First-principles data

Calculations on Hf2RuCu in Fm-3m, #225 (-0.8% [110] uniaxial strain) with r²SCAN yield a calculated density of 12.85 g/cm3, a mean distance to the closest neighbouring atom of 2.790 angstrom, a shortest bond length from Hf to its first coordination sphere of 2.789 angstrom, a maximum distance from Hf to its first-shell neighbors of 2.806 angstrom and an average lateral strain of 0.293 %.

Calculations on SrMgTe2 in R-3m, #166 with GGA-PBEsol yield a softest optical mode frequency at q = 0 (negative if unstable) of 82.11 cm⁻¹, a ⟨ε∞⟩ of 7.428, a directionally averaged long-wavelength refractive index of 2.725 and a birefringence Δn (ne − no) of 0.029.

Calculations on MgZn2SeTe2 in Imm2, #44 with PET-OMAD-S+D3(BJ) (machine-learned potential) yield a directionally averaged lattice thermal conductivity κL at room temperature of 8.343 W/(m·K) and a Tr(κL)/3 at room temperature with zero isotopic mass variance of 8.568 W/(m·K).

With r2SCAN+SOC, we obtain for antiperovskite tetramanganese nitride (uniaxial ε_[001] = +1.5%, ε⊥ = 0) a computed bandgap of 0.00 eV.

Calculations on CoPd7 in Fm-3m, #225 with HSE yield an atomic volume of 14.8 Å³/atom.

Calculations on Y2Co2Cu in Immm (on the lattice of Y2Ir2Cu) with HSE yield a density of states within about 0.2 eV of the Fermi energy of 0.515 states/eV per atom, a spin polarisation near the Fermi level of -32.41 % and a largest atomic spin magnetic moment of 1.838 Bohr magnetons.

With HSE12s, we obtain for ZrIrAuAl in F-43m, #216 a computed bandgap of 0.00 eV.

With HSE, we obtain for Sr2AgCuSe4 in C2/m, #12 a computed smallest valence-to-conduction band gap at the same k-point of 1.059 eV.

Calculations on Y2ZnSi2 in Immm, #71 with GGA-PBEsol yield a longitudinal sound velocity vl (polycrystalline) of 5.780 km/s, a transverse wave speed cT in a polycrystalline solid of 3.422 km/s and a Debye temperature from elastic constants of 418.5 K.

With HSE, we obtain for Na2Fe2OSe2 in I4/mmm, #139 a net magnetization of 1.14 μB/atom.

Calculations on TaWRu3 in Cmcm, #63 with GGA-PBEsol yield a density of states within about 0.2 eV of the Fermi energy of 0.732 states/eV per atom.

Calculations on LaNi2Ga2 in I4/mmm, #139 with HSE (remark: without LO-TO splitting) yield a highest-frequency Γ mode without LO–TO splitting of 237 cm⁻¹.